Relaxed structures from a DFT study of these cases:
- bis(2,4-dimethylpentadienyl)ruthenium adsorbed on bare Cu(111)
- the reaction Ru(dmpd)2 → C14H21Ru* + H* (by C-H scission; Ru(dmpd)2 = bis(2,4-dimethylpentadienyl)ruthenium) on bare Cu(111)
- the reaction Ru(dmpd)2 → Ru(dmpd)* + dmpd* (Ru(dmpd)2 = bis(2,4-dimethylpentadienyl)ruthenium) on bare Cu(111)

They can include metastable forms and reference structures, such as a clean host or a free molecule. Learned potentials proposed many of the starting structures, and made any amorphous part.

A slab (C14Cu108H22Ru), relaxed in r2SCAN+rVV10 with the first 54 atoms held:
145
Lattice="13.0813 0 0 -6.5407 11.3288 0 0 0 30" pbc="T T F"
Cu 2.907 0 6
Cu 7.267 0 6
Cu 11.628 0 6
Cu 0.727 1.259 6
Cu 5.087 1.259 6
Cu 9.448 1.259 6
Cu -1.454 2.518 6
Cu 2.907 2.518 6
Cu 7.267 2.518 6
Cu 0.727 3.776 6
Cu 5.087 3.776 6
Cu 9.448 3.776 6
Cu -1.454 5.035 6
Cu 2.907 5.035 6
Cu 7.267 5.035 6
Cu -3.634 6.294 6
Cu 0.727 6.294 6
Cu 5.087 6.294 6
Cu -1.454 7.552 6
Cu 2.907 7.552 6
Cu 7.267 7.552 6
Cu -3.634 8.811 6
Cu 0.727 8.811 6
Cu 5.087 8.811 6
Cu -5.814 10.07 6
Cu -1.454 10.07 6
Cu 2.907 10.07 6
Cu 1.454 0 8.056
Cu 5.814 0 8.056
Cu 10.174 0 8.056
Cu -0.727 1.259 8.056
Cu 3.634 1.259 8.056
Cu 7.994 1.259 8.056
Cu 1.454 2.518 8.056
Cu 5.814 2.518 8.056
Cu 10.174 2.518 8.056
Cu -0.727 3.776 8.056
Cu 3.634 3.776 8.056
Cu 7.994 3.776 8.056
Cu -2.907 5.035 8.056
Cu 1.454 5.035 8.056
Cu 5.814 5.035 8.056
Cu -0.727 6.294 8.056
Cu 3.634 6.294 8.056
Cu 7.994 6.294 8.056
Cu -2.907 7.552 8.056
Cu 1.454 7.552 8.056
Cu 5.814 7.552 8.056
Cu -5.087 8.811 8.056
Cu -0.727 8.811 8.056
Cu 3.634 8.811 8.056
Cu -2.907 10.07 8.056
Cu 1.454 10.07 8.056
Cu 5.814 10.07 8.056
Cu 4.357 0.001 10.097
Cu 13.079 0.001 10.099
Cu 2.179 1.259 10.099
Cu 6.537 1.253 10.098
Cu 10.899 1.256 10.096
Cu 0 2.515 10.095
Cu 4.36 2.516 10.1
Cu 8.716 2.51 10.091
Cu -2.179 3.776 10.101
Cu 2.182 3.776 10.096
Cu 6.539 3.771 10.096
Cu -0.002 5.033 10.1
Cu 4.363 5.033 10.098
Cu 8.721 5.038 10.107
Cu -2.183 6.292 10.129
Cu 2.187 6.293 10.092
Cu 6.54 6.293 10.098
Cu 8.722 7.547 10.107
Cu -0.002 7.552 10.103
Cu 4.363 7.552 10.098
Cu -2.179 8.807 10.103
Cu 2.182 8.809 10.097
Cu 6.539 8.814 10.095
Cu -4.364 10.073 10.093
Cu -0.001 10.068 10.099
Cu 4.36 10.069 10.1
Cu 2.178 11.324 10.098
Cu 2.904 0.003 12.137
Cu 7.268 0 12.14
Cu 9.447 1.249 12.133
Cu 0.726 1.255 12.139
Cu 5.085 1.259 12.14
Cu 2.907 2.514 12.138
Cu 7.261 2.511 12.131
Cu 11.632 2.503 12.131
Cu 0.734 3.764 12.131
Cu 5.083 3.772 12.14
Cu 9.442 3.755 12.109
Cu 2.911 5.03 12.133
Cu 7.25 5.027 12.128
Cu 0.742 6.289 12.113
Cu 5.082 6.291 12.14
Cu 2.911 7.552 12.134
Cu 7.248 7.558 12.126
Cu -3.642 8.826 12.116
Cu 0.738 8.818 12.132
Cu 5.083 8.811 12.14
Cu -1.452 10.083 12.129
Cu 2.908 10.068 12.14
Cu 7.263 10.071 12.136
Cu 5.086 11.325 12.139
Cu -1.441 5.013 12.151
Cu 9.431 6.288 12.171
Cu -1.442 7.565 12.154
H -3.501 6.95 14.166
H -1.976 7.859 14.297
H 9.252 3.149 14.524
H 1.282 5.94 14.584
C 9.313 6.185 14.898
C 10.097 5.021 15.136
C -1.551 5.066 15.123
H 8.242 6.096 15.055
C -1.263 7.564 15.066
C -0.741 6.237 15.18
H -1.043 4.129 15.339
H -0.575 8.364 15.322
C 9.437 3.71 15.453
C 0.711 6.049 15.518
H 8.464 3.87 15.921
H 1.11 6.922 16.033
H 10.052 3.082 16.098
H 0.893 5.155 16.117
Ru -2.403 6.52 16.591
H 7.184 7.129 16.894
H -4.198 8.707 16.953
H 7.376 5.493 17.554
C -3.526 8.104 17.556
C 7.561 6.552 17.738
C 9.014 6.854 17.991
H -0.005 6.787 18.147
H -2.867 8.687 18.18
H -0.203 4.399 18.269
C -1.072 6.94 18.277
H -1.774 3.601 18.47
C -3.263 5.799 18.502
C -1.833 5.767 18.54
H 6.981 6.848 18.617
H 9.311 4.852 18.67
H -1.321 7.883 18.741
C -1.16 4.445 18.789
H -0.954 4.329 19.858

A slab (C14Cu108H22Ru), relaxed in r2SCAN+rVV10 with the first 54 atoms held:
145
Lattice="13.0813 0 0 -6.5407 11.3288 0 0 0 30" pbc="T T F"
Cu 2.907 0 6
Cu 7.267 0 6
Cu 11.628 0 6
Cu 0.727 1.259 6
Cu 5.087 1.259 6
Cu 9.448 1.259 6
Cu -1.454 2.518 6
Cu 2.907 2.518 6
Cu 7.267 2.518 6
Cu 0.727 3.776 6
Cu 5.087 3.776 6
Cu 9.448 3.776 6
Cu -1.454 5.035 6
Cu 2.907 5.035 6
Cu 7.267 5.035 6
Cu -3.634 6.294 6
Cu 0.727 6.294 6
Cu 5.087 6.294 6
Cu -1.454 7.552 6
Cu 2.907 7.552 6
Cu 7.267 7.552 6
Cu -3.634 8.811 6
Cu 0.727 8.811 6
Cu 5.087 8.811 6
Cu -5.814 10.07 6
Cu -1.454 10.07 6
Cu 2.907 10.07 6
Cu 1.454 0 8.056
Cu 5.814 0 8.056
Cu 10.174 0 8.056
Cu -0.727 1.259 8.056
Cu 3.634 1.259 8.056
Cu 7.994 1.259 8.056
Cu 1.454 2.518 8.056
Cu 5.814 2.518 8.056
Cu 10.174 2.518 8.056
Cu -0.727 3.776 8.056
Cu 3.634 3.776 8.056
Cu 7.994 3.776 8.056
Cu -2.907 5.035 8.056
Cu 1.454 5.035 8.056
Cu 5.814 5.035 8.056
Cu -0.727 6.294 8.056
Cu 3.634 6.294 8.056
Cu 7.994 6.294 8.056
Cu -2.907 7.552 8.056
Cu 1.454 7.552 8.056
Cu 5.814 7.552 8.056
Cu -5.087 8.811 8.056
Cu -0.727 8.811 8.056
Cu 3.634 8.811 8.056
Cu -2.907 10.07 8.056
Cu 1.454 10.07 8.056
Cu 5.814 10.07 8.056
Cu 4.36 -0.001 10.097
Cu 13.077 0.005 10.09
Cu 2.177 1.26 10.095
Cu 6.538 1.254 10.099
Cu 10.897 1.26 10.098
Cu -0.003 2.52 10.097
Cu 4.357 2.513 10.099
Cu 8.717 2.514 10.097
Cu 2.179 3.775 10.1
Cu 6.536 3.769 10.093
Cu 10.899 3.776 10.098
Cu 0.002 5.035 10.096
Cu 4.359 5.031 10.097
Cu 8.72 5.034 10.101
Cu -2.184 6.292 10.101
Cu 2.181 6.292 10.099
Cu 6.54 6.293 10.101
Cu -4.36 7.554 10.128
Cu 0.004 7.552 10.093
Cu 4.358 7.551 10.096
Cu -2.186 8.81 10.107
Cu 2.182 8.81 10.099
Cu 6.539 8.808 10.101
Cu -4.358 10.065 10.108
Cu 0.003 10.067 10.095
Cu 4.359 10.07 10.096
Cu 2.179 11.327 10.1
Cu 2.91 0.015 12.126
Cu 7.269 -0.001 12.14
Cu 11.619 0.001 12.131
Cu 0.724 1.263 12.129
Cu 5.088 1.26 12.141
Cu 9.445 1.254 12.139
Cu 2.904 2.518 12.142
Cu 7.264 2.511 12.136
Cu 11.627 2.513 12.137
Cu 0.727 3.773 12.138
Cu 5.08 3.771 12.134
Cu 9.447 3.76 12.132
Cu -1.444 5.024 12.129
Cu 2.904 5.032 12.138
Cu 7.255 5.02 12.114
Cu 0.73 6.291 12.136
Cu 5.072 6.289 12.131
Cu 9.451 6.273 12.145
Cu -1.438 7.546 12.116
Cu 2.904 7.55 12.139
Cu 0.729 8.81 12.136
Cu 5.073 8.81 12.132
Cu -1.439 10.081 12.123
Cu 2.904 10.068 12.139
Cu 7.252 10.081 12.108
Cu 7.243 7.549 12.151
Cu -3.629 8.824 12.176
H -3.098 8.311 14.17
H -3.145 6.538 14.33
H -6.135 10.636 14.492
H 6.584 4.812 14.599
C -3.602 8.96 14.89
H -3.101 9.912 15.041
C 9.296 6.107 15.099
C 7.343 7.692 15.121
C -5.006 8.925 15.126
C 7.895 6.38 15.194
H 6.279 7.768 15.329
H 9.596 5.099 15.369
C -5.758 10.19 15.427
C 6.955 5.259 15.534
H -5.101 10.932 15.882
H 7.471 4.469 16.079
H 6.088 5.592 16.105
H 6.465 10.016 16.077
Ru -4.066 7.648 16.602
H -1.658 10.257 16.895
H -1.258 7.977 16.982
H -3.143 10.994 17.529
C -2.133 7.746 17.581
C -2.357 10.265 17.731
C -2.894 8.884 17.995
H 7.928 5.511 18.174
H -2.004 6.885 18.217
C 8.635 6.326 18.3
H 6.027 6.973 18.267
H 6.207 8.728 18.449
C 8.058 7.605 18.544
C -4.22 8.787 18.498
H -4.741 9.73 18.649
H -1.803 10.603 18.612
H 9.557 6.029 18.778
C 6.581 7.759 18.782
H 6.365 7.66 19.85

A slab (C14Cu108H22Ru), relaxed in r2SCAN+rVV10 with the first 54 atoms held:
145
Lattice="13.0813 0 0 -6.5407 11.3288 0 0 0 30" pbc="T T F"
Cu 2.907 0 6
Cu 7.267 0 6
Cu 11.628 0 6
Cu 0.727 1.259 6
Cu 5.087 1.259 6
Cu 9.448 1.259 6
Cu -1.454 2.518 6
Cu 2.907 2.518 6
Cu 7.267 2.518 6
Cu 0.727 3.776 6
Cu 5.087 3.776 6
Cu 9.448 3.776 6
Cu -1.454 5.035 6
Cu 2.907 5.035 6
Cu 7.267 5.035 6
Cu -3.634 6.294 6
Cu 0.727 6.294 6
Cu 5.087 6.294 6
Cu -1.454 7.552 6
Cu 2.907 7.552 6
Cu 7.267 7.552 6
Cu -3.634 8.811 6
Cu 0.727 8.811 6
Cu 5.087 8.811 6
Cu -5.814 10.07 6
Cu -1.454 10.07 6
Cu 2.907 10.07 6
Cu 1.454 0 8.056
Cu 5.814 0 8.056
Cu 10.174 0 8.056
Cu -0.727 1.259 8.056
Cu 3.634 1.259 8.056
Cu 7.994 1.259 8.056
Cu 1.454 2.518 8.056
Cu 5.814 2.518 8.056
Cu 10.174 2.518 8.056
Cu -0.727 3.776 8.056
Cu 3.634 3.776 8.056
Cu 7.994 3.776 8.056
Cu -2.907 5.035 8.056
Cu 1.454 5.035 8.056
Cu 5.814 5.035 8.056
Cu -0.727 6.294 8.056
Cu 3.634 6.294 8.056
Cu 7.994 6.294 8.056
Cu -2.907 7.552 8.056
Cu 1.454 7.552 8.056
Cu 5.814 7.552 8.056
Cu -5.087 8.811 8.056
Cu -0.727 8.811 8.056
Cu 3.634 8.811 8.056
Cu -2.907 10.07 8.056
Cu 1.454 10.07 8.056
Cu 5.814 10.07 8.056
Cu 0.005 -0.001 10.096
Cu 8.716 0.002 10.117
Cu 2.182 1.257 10.099
Cu 6.546 1.255 10.116
Cu 10.902 1.257 10.1
Cu 0.005 2.515 10.096
Cu 4.361 2.52 10.093
Cu 8.719 2.514 10.113
Cu -2.175 3.774 10.094
Cu 2.182 3.775 10.099
Cu 6.541 3.775 10.104
Cu 0.002 5.032 10.098
Cu 4.359 5.039 10.095
Cu 8.72 5.035 10.097
Cu -2.181 6.289 10.099
Cu 2.179 6.292 10.098
Cu 6.54 6.295 10.098
Cu -0.003 7.547 10.096
Cu -4.361 7.551 10.099
Cu 4.361 7.553 10.097
Cu -2.182 8.804 10.095
Cu 2.179 8.809 10.095
Cu 6.544 8.81 10.098
Cu -4.359 10.067 10.099
Cu 0.002 10.072 10.108
Cu 4.365 10.07 10.093
Cu -2.181 11.324 10.093
Cu 0.728 1.256 12.139
Cu 5.063 1.257 12.112
Cu 9.467 1.26 12.149
Cu -1.442 2.519 12.129
Cu 2.902 2.516 12.137
Cu 0.729 3.774 12.137
Cu 5.074 3.781 12.125
Cu 9.461 3.789 12.116
Cu -1.446 5.035 12.136
Cu 2.905 5.034 12.138
Cu 7.269 5.045 12.137
Cu -3.631 6.296 12.138
Cu 0.727 6.288 12.139
Cu 5.087 6.293 12.136
Cu -1.455 7.548 12.138
Cu 2.909 7.543 12.133
Cu 7.269 7.552 12.139
Cu -3.637 8.806 12.14
Cu 0.726 8.793 12.126
Cu 5.095 8.806 12.133
Cu -5.811 10.067 12.137
Cu -1.471 10.057 12.124
Cu 2.921 10.052 12.114
Cu -3.64 11.324 12.138
Cu 5.097 11.325 12.131
Cu 7.262 2.532 12.153
Cu 0.723 11.313 12.173
H 6.698 0.436 14.163
H 6.613 2.213 14.317
H 3.287 9.624 14.526
H 9.85 4.158 14.608
C 0.693 11.162 14.901
C 9.276 1.243 15.141
C 7.217 2.691 15.087
H 0.256 10.18 15.053
C 2.089 11.291 15.147
C 8.633 2.514 15.198
H 10.341 1.242 15.359
H 6.849 3.677 15.353
C 9.489 3.699 15.54
C 2.919 10.079 15.459
H 2.318 9.319 15.959
H 10.365 3.431 16.133
H 8.911 4.461 16.063
H 3.786 10.32 16.075
Ru 7.591 1.182 16.603
H -1.185 9.757 16.882
H 4.802 0.68 16.96
H 0.335 9.121 17.541
C 5.656 0.968 17.565
C -0.5 9.798 17.728
C -0.057 11.212 17.993
H 5.467 1.822 18.195
H 8.523 3.395 18.178
H 10.513 2.053 18.29
C 7.87 2.536 18.299
C 7.796 0.066 18.508
H 10.441 0.291 18.482
C 8.523 1.297 18.553
H -1.044 9.427 18.602
H 1.833 10.488 18.67
C 10.005 1.238 18.806
H 6.925 2.773 18.767
H 10.206 1.355 19.875

A slab (C14Cu108H22Ru), relaxed in r2SCAN+rVV10 with the first 54 atoms held:
145
Lattice="13.0813 0 0 -6.5407 11.3288 0 0 0 30" pbc="T T F"
Cu 2.907 0 6
Cu 7.267 0 6
Cu 11.628 0 6
Cu 0.727 1.259 6
Cu 5.087 1.259 6
Cu 9.448 1.259 6
Cu -1.454 2.518 6
Cu 2.907 2.518 6
Cu 7.267 2.518 6
Cu 0.727 3.776 6
Cu 5.087 3.776 6
Cu 9.448 3.776 6
Cu -1.454 5.035 6
Cu 2.907 5.035 6
Cu 7.267 5.035 6
Cu -3.634 6.294 6
Cu 0.727 6.294 6
Cu 5.087 6.294 6
Cu -1.454 7.552 6
Cu 2.907 7.552 6
Cu 7.267 7.552 6
Cu -3.634 8.811 6
Cu 0.727 8.811 6
Cu 5.087 8.811 6
Cu -5.814 10.07 6
Cu -1.454 10.07 6
Cu 2.907 10.07 6
Cu 1.454 0 8.056
Cu 5.814 0 8.056
Cu 10.174 0 8.056
Cu -0.727 1.259 8.056
Cu 3.634 1.259 8.056
Cu 7.994 1.259 8.056
Cu 1.454 2.518 8.056
Cu 5.814 2.518 8.056
Cu 10.174 2.518 8.056
Cu -0.727 3.776 8.056
Cu 3.634 3.776 8.056
Cu 7.994 3.776 8.056
Cu -2.907 5.035 8.056
Cu 1.454 5.035 8.056
Cu 5.814 5.035 8.056
Cu -0.727 6.294 8.056
Cu 3.634 6.294 8.056
Cu 7.994 6.294 8.056
Cu -2.907 7.552 8.056
Cu 1.454 7.552 8.056
Cu 5.814 7.552 8.056
Cu -5.087 8.811 8.056
Cu -0.727 8.811 8.056
Cu 3.634 8.811 8.056
Cu -2.907 10.07 8.056
Cu 1.454 10.07 8.056
Cu 5.814 10.07 8.056
Cu 4.357 0.002 10.098
Cu 13.08 -0.001 10.1
Cu 2.179 1.259 10.1
Cu 6.538 1.256 10.1
Cu 10.898 1.254 10.098
Cu 0.002 2.516 10.098
Cu 4.36 2.517 10.1
Cu 8.717 2.511 10.098
Cu 2.183 3.776 10.099
Cu 6.539 3.774 10.1
Cu 10.899 3.773 10.103
Cu 0 5.032 10.101
Cu 4.362 5.034 10.101
Cu 8.718 5.033 10.098
Cu -2.181 6.292 10.104
Cu 2.186 6.292 10.095
Cu 6.54 6.294 10.1
Cu 0 7.551 10.1
Cu 4.362 7.552 10.1
Cu 8.717 7.555 10.098
Cu -2.183 8.813 10.099
Cu 2.183 8.808 10.098
Cu 6.54 8.812 10.1
Cu -4.364 10.074 10.097
Cu -0.003 10.069 10.099
Cu 4.359 10.068 10.1
Cu 2.176 11.323 10.098
Cu 2.904 0 12.139
Cu 9.443 1.249 12.132
Cu 0.727 1.254 12.14
Cu 5.083 1.258 12.14
Cu 2.906 2.515 12.139
Cu 7.26 2.512 12.139
Cu 11.633 2.501 12.122
Cu 0.73 3.771 12.138
Cu 5.084 3.774 12.139
Cu 9.431 3.768 12.12
Cu -1.449 5.033 12.135
Cu 2.909 5.032 12.141
Cu 7.259 5.032 12.139
Cu 0.743 6.288 12.119
Cu 5.085 6.292 12.139
Cu 9.435 6.295 12.126
Cu -1.458 7.564 12.121
Cu 2.91 7.55 12.138
Cu 7.263 7.552 12.14
Cu -3.644 8.817 12.132
Cu 0.734 8.817 12.128
Cu 5.086 8.809 12.139
Cu -1.456 10.079 12.134
Cu 2.907 10.067 12.141
Cu 7.264 10.069 12.141
Cu 0.724 11.327 12.141
Cu 5.086 11.323 12.14
H -1.619 7.504 14.197
H 9.765 4.009 14.383
H -1.679 3.242 14.506
H -0.015 6.763 14.62
H 8.754 5.454 14.865
C 10.626 3.811 15.019
C -1.006 7.026 14.973
H 0.774 5.428 15.605
H 8.829 7.101 15.609
H -2.819 8.887 15.603
C 9.103 6.053 15.697
Ru -1.914 5.522 16.209
H -1.404 9.732 16.196
C -1.218 7.614 16.267
H -0.948 2.119 16.435
C 10.445 3.448 16.397
C 0.198 4.964 16.393
C -2.047 8.864 16.374
H 0.452 3.92 16.552
H 10.586 1.356 16.751
C 11.178 2.256 16.944
C 9.141 5.532 17.02
C 9.687 4.241 17.294
H -2.513 8.98 17.353
C -0.772 6.99 17.456
C -0.201 5.683 17.552
H 11.351 2.324 18.02
H 8.792 7.424 17.967
C 8.674 6.362 18.185
H 9.713 3.938 18.339
H 7.609 6.185 18.359
H -1.088 7.451 18.389
H -0.19 3.969 18.841
C -0.11 5.054 18.916
H 9.214 6.128 19.104
H 0.866 5.274 19.36
H -0.882 5.419 19.594

A slab (C14Cu108H22Ru), relaxed in r2SCAN+rVV10 with the first 54 atoms held:
145
Lattice="13.0813 0 0 -6.5407 11.3288 0 0 0 30" pbc="T T F"
Cu 2.907 0 6
Cu 7.267 0 6
Cu 11.628 0 6
Cu 0.727 1.259 6
Cu 5.087 1.259 6
Cu 9.448 1.259 6
Cu -1.454 2.518 6
Cu 2.907 2.518 6
Cu 7.267 2.518 6
Cu 0.727 3.776 6
Cu 5.087 3.776 6
Cu 9.448 3.776 6
Cu -1.454 5.035 6
Cu 2.907 5.035 6
Cu 7.267 5.035 6
Cu -3.634 6.294 6
Cu 0.727 6.294 6
Cu 5.087 6.294 6
Cu -1.454 7.552 6
Cu 2.907 7.552 6
Cu 7.267 7.552 6
Cu -3.634 8.811 6
Cu 0.727 8.811 6
Cu 5.087 8.811 6
Cu -5.814 10.07 6
Cu -1.454 10.07 6
Cu 2.907 10.07 6
Cu 1.454 0 8.056
Cu 5.814 0 8.056
Cu 10.174 0 8.056
Cu -0.727 1.259 8.056
Cu 3.634 1.259 8.056
Cu 7.994 1.259 8.056
Cu 1.454 2.518 8.056
Cu 5.814 2.518 8.056
Cu 10.174 2.518 8.056
Cu -0.727 3.776 8.056
Cu 3.634 3.776 8.056
Cu 7.994 3.776 8.056
Cu -2.907 5.035 8.056
Cu 1.454 5.035 8.056
Cu 5.814 5.035 8.056
Cu -0.727 6.294 8.056
Cu 3.634 6.294 8.056
Cu 7.994 6.294 8.056
Cu -2.907 7.552 8.056
Cu 1.454 7.552 8.056
Cu 5.814 7.552 8.056
Cu -5.087 8.811 8.056
Cu -0.727 8.811 8.056
Cu 3.634 8.811 8.056
Cu -2.907 10.07 8.056
Cu 1.454 10.07 8.056
Cu 5.814 10.07 8.056
Cu -0.001 0.001 10.097
Cu 4.359 -0.001 10.099
Cu 2.182 1.258 10.098
Cu 6.538 1.251 10.095
Cu 10.898 1.256 10.095
Cu 0.004 2.518 10.093
Cu 4.361 2.515 10.099
Cu 8.721 2.519 10.108
Cu 2.184 3.776 10.097
Cu 6.539 3.772 10.094
Cu 10.895 3.778 10.117
Cu -0.001 5.034 10.1
Cu 4.361 5.033 10.099
Cu 8.725 5.033 10.116
Cu -2.185 6.29 10.114
Cu 2.184 6.291 10.097
Cu 6.539 6.296 10.093
Cu 0.004 7.55 10.093
Cu -4.361 7.552 10.104
Cu 4.36 7.552 10.099
Cu -2.183 8.812 10.096
Cu 2.181 8.809 10.098
Cu 6.538 8.815 10.095
Cu -4.363 10.072 10.098
Cu -0.002 10.065 10.098
Cu 4.358 10.068 10.098
Cu 2.176 11.323 10.096
Cu 2.907 0 12.14
Cu 9.445 1.24 12.125
Cu 0.733 1.254 12.133
Cu 5.083 1.254 12.141
Cu -1.441 2.5 12.113
Cu 2.908 2.515 12.137
Cu 7.248 2.505 12.123
Cu 0.735 3.772 12.131
Cu 5.081 3.772 12.138
Cu 2.907 5.032 12.139
Cu 7.242 5.034 12.112
Cu 0.736 6.296 12.13
Cu 5.079 6.293 12.137
Cu -1.442 7.567 12.113
Cu 2.908 7.551 12.137
Cu 7.252 7.559 12.124
Cu -3.634 8.822 12.135
Cu 0.733 8.812 12.134
Cu 5.083 8.811 12.138
Cu -1.453 10.074 12.138
Cu 2.906 10.065 12.14
Cu 7.266 10.07 12.136
Cu 0.724 11.323 12.139
Cu 5.088 11.32 12.132
Cu 9.441 3.761 12.171
Cu -1.435 5.037 12.15
Cu -3.641 6.31 12.157
H 8.852 4.215 14.168
H 8.775 5.991 14.318
H -1.106 2.061 14.512
H -1.075 7.937 14.57
C 9.391 3.613 14.902
H 8.952 2.631 15.058
C 10.79 3.736 15.137
C -1.639 5.013 15.123
C -3.692 6.47 15.079
C -2.276 6.287 15.179
H -0.572 5.008 15.334
H -4.055 7.458 15.345
C 11.617 2.521 15.447
C -1.412 7.471 15.508
H 11.016 1.765 15.953
H -0.591 2.759 16.055
H -0.521 7.199 16.076
H -1.976 8.228 16.051
Ru 9.767 4.964 16.598
H 7.525 2.218 16.897
H 6.979 4.472 16.974
H 9.049 1.58 17.546
C 7.839 4.759 17.572
C 8.216 2.259 17.738
C 8.665 3.672 17.997
H 7.657 5.615 18.202
H -2.365 7.179 18.161
H -0.378 5.83 18.261
C -3.02 6.323 18.288
C 9.981 3.853 18.504
H -0.456 4.069 18.462
C -2.369 5.083 18.541
H 7.679 1.89 18.617
H 10.557 2.945 18.666
C -0.886 5.019 18.784
H 9.12 6.564 18.76
H -0.678 5.141 19.851

A slab (C14Cu108H22Ru), relaxed in r2SCAN+rVV10 with the first 54 atoms held:
145
Lattice="13.0813 0 0 -6.5407 11.3288 0 0 0 30" pbc="T T F"
Cu 2.907 0 6
Cu 7.267 0 6
Cu 11.628 0 6
Cu 0.727 1.259 6
Cu 5.087 1.259 6
Cu 9.448 1.259 6
Cu -1.454 2.518 6
Cu 2.907 2.518 6
Cu 7.267 2.518 6
Cu 0.727 3.776 6
Cu 5.087 3.776 6
Cu 9.448 3.776 6
Cu -1.454 5.035 6
Cu 2.907 5.035 6
Cu 7.267 5.035 6
Cu -3.634 6.294 6
Cu 0.727 6.294 6
Cu 5.087 6.294 6
Cu -1.454 7.552 6
Cu 2.907 7.552 6
Cu 7.267 7.552 6
Cu -3.634 8.811 6
Cu 0.727 8.811 6
Cu 5.087 8.811 6
Cu -5.814 10.07 6
Cu -1.454 10.07 6
Cu 2.907 10.07 6
Cu 1.454 0 8.056
Cu 5.814 0 8.056
Cu 10.174 0 8.056
Cu -0.727 1.259 8.056
Cu 3.634 1.259 8.056
Cu 7.994 1.259 8.056
Cu 1.454 2.518 8.056
Cu 5.814 2.518 8.056
Cu 10.174 2.518 8.056
Cu -0.727 3.776 8.056
Cu 3.634 3.776 8.056
Cu 7.994 3.776 8.056
Cu -2.907 5.035 8.056
Cu 1.454 5.035 8.056
Cu 5.814 5.035 8.056
Cu -0.727 6.294 8.056
Cu 3.634 6.294 8.056
Cu 7.994 6.294 8.056
Cu -2.907 7.552 8.056
Cu 1.454 7.552 8.056
Cu 5.814 7.552 8.056
Cu -5.087 8.811 8.056
Cu -0.727 8.811 8.056
Cu 3.634 8.811 8.056
Cu -2.907 10.07 8.056
Cu 1.454 10.07 8.056
Cu 5.814 10.07 8.056
Cu 4.358 0.002 10.098
Cu 2.181 1.259 10.099
Cu 6.539 1.256 10.1
Cu 10.898 1.254 10.097
Cu 0.002 2.515 10.097
Cu 4.361 2.517 10.101
Cu 8.718 2.512 10.096
Cu 2.185 3.776 10.097
Cu 6.54 3.775 10.1
Cu 10.901 3.774 10.106
Cu -0.004 5.033 10.105
Cu 4.363 5.034 10.1
Cu 8.717 5.036 10.096
Cu -2.181 6.29 10.108
Cu 2.185 6.292 10.096
Cu 6.54 6.294 10.1
Cu -0.002 7.551 10.099
Cu 4.363 7.551 10.099
Cu 8.718 7.555 10.098
Cu -2.185 8.815 10.096
Cu 2.181 8.807 10.098
Cu 6.54 8.811 10.101
Cu -4.363 10.072 10.099
Cu -0.003 10.069 10.098
Cu 4.359 10.066 10.099
Cu 2.176 11.321 10.096
Cu 6.54 11.327 10.1
Cu 9.439 1.247 12.126
Cu 0.732 1.251 12.138
Cu 5.085 1.258 12.14
Cu 2.909 2.515 12.14
Cu 7.26 2.513 12.139
Cu 11.637 2.495 12.117
Cu 0.736 3.77 12.13
Cu 5.086 3.774 12.14
Cu 9.427 3.774 12.115
Cu -1.454 5.034 12.148
Cu 2.911 5.032 12.14
Cu 7.259 5.033 12.141
Cu 0.742 6.292 12.116
Cu 5.086 6.291 12.14
Cu 9.434 6.293 12.132
Cu -1.465 7.57 12.118
Cu 2.91 7.551 12.138
Cu 7.263 7.551 12.141
Cu -3.642 8.813 12.137
Cu 0.732 8.818 12.128
Cu 5.086 8.807 12.14
Cu -1.456 10.076 12.136
Cu 2.906 10.066 12.14
Cu 7.265 10.067 12.139
Cu -3.634 11.327 12.139
Cu 0.724 11.327 12.14
Cu 5.086 11.317 12.136
H 10.076 3.468 14.306
H 0.081 6.615 14.325
H -1.296 2.866 14.392
H -1.626 7.215 14.433
C 10.974 3.365 14.922
C -0.812 6.707 14.948
H 0.365 3.247 15.069
H -3.283 6.82 15.114
C 0.439 3.947 15.891
H 1.369 4.51 15.887
H 8.8 5.54 15.913
C -3.352 6.105 15.923
H 8.554 3.28 16.079
Ru -1.456 5.024 16.122
H 1.615 6.771 16.09
C 10.68 3.039 16.291
C -0.51 7.006 16.322
H 9.077 1.651 16.457
H 1.094 8.39 16.511
C 9.266 2.707 16.676
C 0.907 7.329 16.705
C -0.106 3.655 17.169
C -2.8 6.373 17.203
C -1.424 3.123 17.311
C -1.481 6.902 17.347
H 9.065 2.877 17.734
H 1.115 7.134 17.758
H 1.349 4.806 18.246
H 11.304 2.969 18.328
H 8.836 5.197 18.266
C 0.662 3.978 18.422
H -1.121 7.036 18.364
C 9.521 6.023 18.454
H 1.267 3.115 18.715
H 8.915 6.879 18.766
H 0.007 4.233 19.256
H -2.899 5.755 19.28
